Calculated properties

compound, space group, method, result
Ba2 La1 O6 Ta1, P21/c, r²SCAN, V_zz(Ba) -6.38 ×10²¹ V/m²; EFG asymmetry (Ba) 0.60; Ba quadrupolar coupling constant C_Q (absolute value) 36.4 MHz; highest Ba NQR frequency 19.3 MHz; V_zz(La) -4.86 ×10²¹ V/m²; EFG asymmetry (La) 0.68
Au3 Mn1 Zn5, P63/mcm, r²SCAN, V_zz(Mn) -2.54 ×10²¹ V/m²; EFG asymmetry (Mn) 0.09; Mn quadrupolar coupling constant C_Q (absolute value) 20.3 MHz; highest Mn NQR frequency 6.08 MHz
Cd2Sn2Sb3P, C2, r2SCAN+rVV10, V_zz(Cd) -4.72 ×10²¹ V/m²; EFG asymmetry (Cd) 0.52; V_zz(Sn) -2.17 ×10²¹ V/m²; EFG asymmetry (Sn) 0.62; V_zz(P) -5.67 ×10²¹ V/m²; EFG asymmetry (P) 0.82
NaHgAsO4, Cmcm, r²SCAN, V_zz(Na) -0.60 ×10²¹ V/m²; EFG asymmetry (Na) 0.91; Na quadrupolar coupling constant C_Q (absolute value) 1.52 MHz; highest Na NQR frequency 0.858 MHz; V_zz(As) -5.75 ×10²¹ V/m²; EFG asymmetry (As) 0.97
ScZrIr2Ga4, Amm2, r²SCAN, V_zz(Sc) -3.66 ×10²¹ V/m²; EFG asymmetry (Sc) 0.69; Sc quadrupolar coupling constant C_Q (absolute value) 19.5 MHz; highest Sc NQR frequency 3.97 MHz; V_zz(Zr) -8.88 ×10²¹ V/m²; EFG asymmetry (Zr) 0.65
Al1 Mg2 Pt4 Y1, R-3m, r²SCAN, V_zz(Y) -1.36 ×10²¹ V/m²; EFG asymmetry (Y) 0.00; V_zz(Mg) 1.31 ×10²¹ V/m²; EFG asymmetry (Mg) 0.00; Mg quadrupolar coupling constant C_Q (absolute value) 6.32 MHz; highest Mg NQR frequency 1.90 MHz
C8H10N4O4S, P-1, r2SCAN+rVV10, V_zz(S) 22.4 ×10²¹ V/m²; EFG asymmetry (S) 0.41; S quadrupolar coupling constant C_Q (absolute value) 37.6 MHz; highest S NQR frequency 19.3 MHz
Pb3O2(TeO3), Cmc21, r2SCAN+rVV10, V_zz(Te) -41.2 ×10²¹ V/m²; EFG asymmetry (Te) 0.15